DFT results

Within r²SCAN+rVV10, the band of the antisymmetric Hf-O stretch of OH bonded to two Hf (one mode per cell) on a-HfO2 (6.7 OH/nm²) (1.2 nm² cell) (remark: one small patch, and a learned potential made the glass) is found to have an average bond length for the stretching mode of 2.069 angstrom and a longitudinal interatomic force constant (Cartesian IFC) of the bond of 8.1 eV/Å².

Within rev-vdW-DF2//r²SCAN+rVV10, the reaction OH(surface) + HF(g) → F(surface) + H2O(g) on Si(100)-(2×1) with one OH and one H on each dimer, all OH on the same side of the dimer row, after replacing 3.4 OH per nm² by F (1.18 nm² cell) (remark: r2SCAN+rVV10 missed its lab check on metals) is found to have a coverage-averaged reaction energy, 0 → this coverage of -0.34 eV and an average ΔE of reaction over the coverage range from 2.5 per nm² to the present coverage of -0.35 eV.

the surface reaction cyclo[CH(SiH)CHCHCHCH](ads) → cyclo[CH(Si)CHCHCHCH](ads) + H(ads) on ScSi(010) with Sc/Si termination (cell with c < a < b) was studied in harmonic transition-state theory on optB88-vdW//rev-vdW-DF2 (remark: the same calculation in rev-vdW-DF2 missed its lab check on barriers; the program warned about an electronic state), where its 200 °C forward rate constant, log10(k/s⁻¹) equals 9.0, its 300 °C forward rate constant, log10(k/s⁻¹) equals 9.8 and its 400 °C forward rate constant, log10(k/s⁻¹) equals 10.4.

The H_i–Ge_Si pair in beta-Si3N4 (charge 0, spin 1/2, about Cs symmetry, nucleus: N with 2 Si at 1.72 Å and 1 Ge at 1.85 Å, 1.85 Å from the atom with the most spin) was studied in r²SCAN on HSE06 geometries (remark: this charge is never the stable one; in a test radical the isotropic part was over 25% off the all-electron value), where its isotropic part of the nitrogen-14 hyperfine tensor equals 14.7 MHz and its ¹⁴N dipolar HFCC A_dip (A∥ = A_iso + 2A_dip) equals 8.34 MHz.

Within r²SCAN, copper interstitial in amorphous SiBCN with 8% hydrogen (charge -1, Fermi level at mid-gap, mean over cells' lowest sites) (remark: not checked against measurements; the glass is a bond-switching model; the guest binds to a flaw of the glass in some cells; the glass settled further in some cells) is found to have a formation energy in the Cu-rich limit (bulk Cu reference) of 0.03 eV and a solution energy relative to an isolated Cu atom of -3.86 eV.

A surface O atom (bonded to H and Si, and to Mo of the adsorbate; 0.1 Å below the adsorbate-free surface's top heavy atom) beside intact adsorbed MoO2Cl2 on Si0.5Ge0.5(100) surface with OH bound to the Si atom and H to the Ge atom of each dimer, on alternating sides of the row (coverage 0.82 per nm²) was studied in r²SCAN on r²SCAN+rVV10 geometries (remark: one random arrangement of the alloy; at best metastable, as a reacted form is lower), where its net Bader charge of the oxygen atom in the ground state equals -1.47 e and its Bader charge of O with the core hole (hole charge included) equals -0.98 e.

the reaction cyclo[CH(SiCl)CHCHCHCH]* → (Cp)* + SiCl* on Si-terminated NbSi2(10-12) was studied in rev-vdW-DF2 (remark: this method missed its lab check; the barrier may be too low, as DFT didn't follow the whole path), where its activation barrier relative to the adsorbed reactant equals 0.52 eV.

Within HSE06 on r²SCAN geometries, GaAs (F-43m) with Zn on 3.12% of the Ga sites (6.9×10²⁰ cm⁻³) (periodic array of neutral dopants, at the undoped r2SCAN lattice, no spin-orbit coupling) (remark: not checked against measurements) is found to have a scattering potential of the dopant for valence band holes (product of cell volume and r.m.s. matrix element, wave vector change 0.55 Å⁻¹, 0.27 eV from the band edge) of 42 eV Å³.

the elementary step cyclo[CH(SiCl2)CHCHCHCH]* → C5H5* + SiCl2* on hexagonal MoSi2(10-11) (Si termination) was studied in rev-vdW-DF2 (remark: this method missed its lab check), where its activation barrier relative to the adsorbed reactant equals 1.08 eV.

An O atom (bonded to 1 Ga and 2 Zn; 3.41 Å from the defect) at an O vacancy holding one H (charge -1; as H on metal; the missing O was bonded to 2 Ga and 1 Zn; nearest metals Ga at 1.8 Å, Ga at 1.9 Å, Zn at 2.4 Å, Zn at 3.1 Å and Zn at 3.3 Å) in underdense amorphous InGaZnO4 of density 5.24 g/cm³ was studied in HSE06 on r²SCAN geometries (remark: such values missed their lab check; a learned potential made the glass; metals trap two of the electrons, and in HSE06 such forms are almost never as stable as charge +1), where its ¹⁷O QCC (C_Q) equals 4.80 MHz.

Within rev-vdW-DF2 with HSE06 band edges, Li_Cd in greenockite (CdS) (with the pure elements as reservoirs) (remark: not checked against measurements) is found to have an E_form (E_F at midgap) of -0.43 eV and an energetically most favorable charge state, Fermi level halfway between VBM and CBM of -1 e.

a single Al adatom at a close-packed step of Mo(110) was studied in GGA-PBEsol (remark: the same calculation in r2SCAN+rVV10 missed its lab check on barriers), where its upper-terrace diffusion barrier (hopping) equals 0.481 eV, its diffusion barrier for hopping along the lower step edge equals 0.470 eV, its step-down diffusion barrier via the hopping mechanism, relative to the upper-edge site equals 0.976 eV, its step-edge (Ehrlich–Schwoebel) barrier for interlayer hopping, descent saddle minus terrace saddle equals 0.663 eV, its push-out barrier for step descent, from the upper edge equals 1.057 eV and its ESB for descent by exchange (descent transition state relative to terrace transition state) equals 0.744 eV.

Within RPBE on rescaled rev-vdW-DF2 geometries, B in place of one Si atom 0.3 Å below the Si-terminated C49-TiSi2(021) surface (axes a < c < b, B relaxes off the site) (remark: the same calculation in rev-vdW-DF2 missed its lab check on pure metals; the real surface would probably be partly covered by its own adatoms) is found to have a substitution energy E_sub with BH3 gas minus 3/2 H2 as the B reservoir and solid Si as the Si reservoir of 0.35 eV and an E_seg (vs. equivalent site 5.1 Å deep, negative when this site is preferred) of -0.17 eV.

gaseous Cu(NH2)(acac)⁺ (singlet, cation of: (acetylacetonato)(amido)copper) was studied in ωB97X-D3(BJ) (remark: a ground state's spin is unsure), where its Cu–N interatomic distance equals 1.914 angstrom, its shortest center-to-ligand Cu-O distance equals 1.803 angstrom, its maximum Cu–O distance (central atom to ligand) equals 1.848 angstrom, its smallest nitrogen–copper–oxygen angle equals 107 °, its max. bond angle N-Cu-O equals 154 ° and its O–Cu–O angle equals 99 °.

Within ωB97M-V//ωB97X-D3(BJ), dissociative electron attachment to gas-phase FeF2(CO)4 yielding FeF(CO)4⁻ + F (remark: not checked against measurements; far from the other functionals; the double hybrid and the other functionals disagree; a ground state's spin is unsure) is found to have a thermodynamic threshold (T = 0 K) of 1.46 eV.

Within r²SCAN+rVV10, the reaction HfCl4 → HfCl3* + Cl* at a full inhibitor layer of aniline (bound by aniline → C6H6N* + H*; 1.4 per nm²), less one molecule per cell, on dehydrated a-SiO2 (1.4 free OH nm⁻², strained and exposed Si) (1.45 nm² cell) (remark: not checked against measurements; one patch of a glass that a learned potential made; the slab has a lower form) is found to have a transition-state level, with the zero of energy at the separated reactants of -0.88 eV, an activation barrier from the adsorbed state of 0.57 eV, an inhibitor-induced shift in transition-state energy (inhibited minus uninhibited surface, each at its best site) of 0.10 eV and a reaction energy to the adsorbed products, relative to the separated reactants of -3.30 eV.